GGA-PBEsol gives the (100) facet of AlGa2Zr (space group I-4m2) (7.7 Å film) an electron work function of 4.33 eV.

DFT-LDA gives the (100) facet of B2Co2Mg (space group I4/mmm) (3.4 Å film) an electron work function of 4.35 eV.

vdW-DF-cx gives the (11-20) facet of Al2NiTi (space group P3m1) (8.4 Å film) an electron work function of 3.65 eV.

GGA-PBEsol predicts that the (110) surface of WRu2Al (space group Fm-3m) (6.4 Å film) has an electron work function of 4.82 eV.